[DFT-r2SCAN] La2Pd4NiSb3 [P-4m2], neutral vacant La site, 30-atom cell: density of states within about 0.4 eV of the Fermi level = 0.748 states/eV per atom
[r2SCAN+SOC] K2HfTaO6 [Fm-3m]: density of states within about 0.4 eV of the Fermi level = 0.490 states/eV per atom
[DFT-HSE06] Ti3AlC [R-3m], Cd substituting for Al, 1 in 7: density of states within about 0.4 eV of the Fermi level = 0.434 states/eV per atom
[r2SCAN+rVV10] Ca3LaNi8 [R3m], neutral Ni vacancy (site 2 of 4), 36-atom cell: density of states within about 0.4 eV of the Fermi level = 0.746 states/eV per atom